{"compound": "wurtzite zinc monoxide", "system": "F_O defect", "method": "DD-RSH-CAM", "remark": "further charges may be stable", "E(+/0) - E_VBM [eV]": 3.89, "E_CBM - E(+/0) [eV]": 0.03}
{"compound": "strontium trisulfide", "space_group": "P4̄2₁m", "system": "Hᵢ defect", "method": "r2SCAN with HSE06 band edges", "E(+/0) - E_VBM [eV]": 1.12, "E_CBM - E(+/0) [eV]": 1.47, "E(0/-) - E_VBM [eV]": 1.18, "E_CBM - E(0/-) [eV]": 1.41}
{"compound": "o-phosphoric anhydride", "system": "V_O defect, Wyck. 16b, frac. coords. 0.08 0.31 0.02", "method": "DD-RSH-CAM", "remark": "further charges may be stable", "E(2+/0) - E_VBM [eV]": 4.29, "E_CBM - E(2+/0) [eV]": 6.47}
{"compound": "HgP₂", "space_group": "P4₃2₁2", "system": "Hᵢ defect", "method": "HSE06", "E(+/-) - E_VBM [eV]": 1.24, "E_CBM - E(+/-) [eV]": 0.58}
{"compound": "SrGa₂As₂", "space_group": "P2/m", "system": "S_As defect, 2n site at (0.24, 0.5, 0.02)", "method": "DD-RSH-CAM", "E(+/0) - E_VBM [eV]": 0.88, "E_CBM - E(+/0) [eV]": 0.00}
{"compound": "sodium lutetium sulfide", "space_group": "R3̄m", "system": "Ni_Lu defect", "method": "r2SCAN with HSE06 band edges", "E(+/0) - E_VBM [eV]": 0.70, "E_CBM - E(+/0) [eV]": 2.58, "E(0/-) - E_VBM [eV]": 0.95, "E_CBM - E(0/-) [eV]": 2.33, "E(-/2-) - E_VBM [eV]": 2.95, "E_CBM - E(-/2-) [eV]": 0.32}
{"compound": "Bi₄O₇", "space_group": "P1̄", "system": "Hᵢ defect", "method": "r2SCAN with HSE06 band edges", "remark": "further charges may be stable", "E(+/-) - E_VBM [eV]": 1.29, "E_CBM - E(+/-) [eV]": 0.90}
{"compound": "cubic barium zirconium oxide", "system": "Zrᵢ defect", "method": "DD-RSH-CAM", "remark": "further charges may be stable", "E(-/2-) - E_VBM [eV]": 5.57, "E_CBM - E(-/2-) [eV]": 0.25}
{"compound": "Cu₂Al₂TeSe₃", "space_group": "C2", "system": "N_Te defect", "method": "r2SCAN with HSE06 band edges", "E(0/-) - E_VBM [eV]": 0.08, "E_CBM - E(0/-) [eV]": 2.01}
{"compound": "Cd₄TeSe₃", "space_group": "R3m", "system": "N_Se defect, at (0, 0, 0.06), Wyckoff 3a", "method": "r2SCAN+rVV10 with HSE06 band edges", "E(0/-) - E_VBM [eV]": 0.09, "E_CBM - E(0/-) [eV]": 0.83}
{"compound": "AlSb", "space_group": "F-43m", "system": "C on Sb's site", "method": "r2SCAN+rVV10 with HSE06 band edges", "E(0/-) - E_VBM [eV]": 0.06, "E_CBM - E(0/-) [eV]": 1.71}
{"compound": "antifluorite Na2Se", "space_group": "Fm-3m", "system": "interstitial H", "method": "r2SCAN+rVV10 with HSE06 band edges", "E(+/0) - E_VBM [eV]": 1.68, "E_CBM - E(+/0) [eV]": 1.36}
{"compound": "coesite (silicon(IV) oxide)", "system": "Siᵢ defect", "method": "HSE06", "E(4+/3+) - E_VBM [eV]": 1.77, "E_CBM - E(4+/3+) [eV]": 5.93, "E(3+/2+) - E_VBM [eV]": 1.79, "E_CBM - E(3+/2+) [eV]": 5.92, "E(2+/+) - E_VBM [eV]": 3.54, "E_CBM - E(2+/+) [eV]": 4.16}
{"compound": "Sm₂CoScO₆", "space_group": "P2₁/c", "system": "N_O defect, Wyckoff 4e, x = 0.14, y = 0.21, z = 0.45", "method": "r2SCAN with HSE06 band edges", "remark": "4f levels left out", "E(+/0) - E_VBM [eV]": 1.77, "E_CBM - E(+/0) [eV]": 2.53, "E(0/-) - E_VBM [eV]": 2.31, "E_CBM - E(0/-) [eV]": 1.99}
{"compound": "BiInS₃", "space_group": "P2₁/m", "system": "V_In defect", "method": "r2SCAN+rVV10 with HSE06 band edges", "remark": "further charges may be stable", "E(3+/+) - E_VBM [eV]": 0.36, "E_CBM - E(3+/+) [eV]": 1.61, "E(+/3-) - E_VBM [eV]": 0.90, "E_CBM - E(+/3-) [eV]": 1.06}
{"compound": "beta-Ga2O3", "space_group": "C2/m", "system": "interstitial F", "method": "r2SCAN with HSE06 band edges", "E(3+/2+) - E_VBM [eV]": 0.26, "E_CBM - E(3+/2+) [eV]": 3.92, "E(2+/+) - E_VBM [eV]": 0.97, "E_CBM - E(2+/+) [eV]": 3.21, "E(+/-) - E_VBM [eV]": 1.80, "E_CBM - E(+/-) [eV]": 2.38}
{"compound": "monoclinic hafnium(IV) oxide", "system": "C_O-C_O pair", "method": "r²SCAN", "remark": "C_O–C_O(+8) may not be converged; C_O–C_O(+6) may not be converged; the host may rearrange around C_O–C_O(+8); a level of C_O–C_O may be missing", "E(8+/6+) - E_VBM [eV]": -0.41}
{"compound": "monoclinic lanthanum orthotantalate", "system": "V_O defect, Wyckoff 4e, x = 0.16, y = -0.01, z = 0.14", "method": "r2SCAN with HSE06 band edges", "remark": "further charges may be stable", "E(2+/+) - E_VBM [eV]": 3.97, "E_CBM - E(2+/+) [eV]": 1.06, "E(+/0) - E_VBM [eV]": 4.30, "E_CBM - E(+/0) [eV]": 0.73}
{"compound": "Bi₃SbSe₆", "space_group": "P2₁/m", "system": "V_Se defect, Wyckoff 2e, x = 0.03, y = 0.25, z = 0.89", "method": "DD-RSH-CAM", "remark": "further charges may be stable", "E(2+/0) - E_VBM [eV]": 0.92, "E_CBM - E(2+/0) [eV]": 0.17}
{"compound": "LiVO₂(TeO₃)", "space_group": "P2₁2₁2₁", "system": "Sb_Te defect", "method": "HSE06", "E(+/-) - E_VBM [eV]": 1.85, "E_CBM - E(+/-) [eV]": 2.17}
{"compound": "PNF₂", "space_group": "Cmc2₁", "system": "F_N defect", "method": "r2SCAN+rVV10 with HSE06 band edges", "remark": "further charges may be stable", "E(+/0) - E_VBM [eV]": 1.64, "E_CBM - E(+/0) [eV]": 6.02}
{"compound": "GaAl₃Sb₄", "space_group": "P4̄3m", "system": "Mg_Ga defect", "method": "HSE06", "E(0/-) - E_VBM [eV]": 0.04, "E_CBM - E(0/-) [eV]": 1.08}
{"compound": "Ba₂GeTe₂Se₂", "space_group": "P2₁/m", "system": "N_Se defect", "method": "r2SCAN+rVV10 with HSE06 band edges", "remark": "further charges may be stable", "E(0/-) - E_VBM [eV]": 0.42, "E_CBM - E(0/-) [eV]": 1.13}
{"compound": "BaAs₂", "space_group": "Pc", "system": "Ge_As defect, at (0.11, 0.49, 0.24), Wyckoff 2a", "method": "r2SCAN+rVV10 with HSE06 band edges", "E(0/-) - E_VBM [eV]": 0.03, "E_CBM - E(0/-) [eV]": 0.79}